Calculations on Tl2Sc2TeS6 (C2/m) with r2SCAN+rVV10 yield a rms displacement at 298 K (Te, a) of 0.096 Å, a rms displacement at 298 K (Te, b) of 0.098 Å, a rms displacement at 298 K (Te, c) of 0.119 Å, a rms displacement at 298 K (S, a) of 0.102 Å, a rms displacement at 298 K (S, b) of 0.105 Å and a rms displacement at 298 K (S, c) of 0.119 Å. Calculations on eta-TiNi3 (P63/mmc) with r²SCAN yield a rms displacement at 298 K (Ti, c) of 0.066 Å, a rms displacement at 298 K (Ti, perpendicular to c) of 0.064 Å, a rms displacement at 298 K (Ni, c) of 0.064 Å and a rms displacement at 298 K (Ni, perpendicular to c) of 0.064 Å. With r2SCAN+rVV10, we obtain for hexagonal CsAs$_4$O$_6$I (P6/mmm, hexagonal) a rms displacement at 298 K (Cs, c) of 0.136 Å, a rms displacement at 298 K (Cs, perpendicular to c) of 0.129 Å, a rms displacement at 298 K (As, c) of 0.118 Å, a rms displacement at 298 K (As, perpendicular to c) of 0.084 Å, a rms displacement at 298 K (O, c) of 0.133 Å and a rms displacement at 298 K (O, perpendicular to c) of 0.100 Å. With r²SCAN, we obtain for KC3O5N4H (P-1) a rms displacement at 298 K (K, a) of 0.173 Å, a rms displacement at 298 K (K, b) of 0.153 Å, a rms displacement at 298 K (K, c) of 0.175 Å, a rms displacement at 298 K (C, a) of 0.168 Å, a rms displacement at 298 K (C, b) of 0.154 Å and a rms displacement at 298 K (C, c) of 0.168 Å.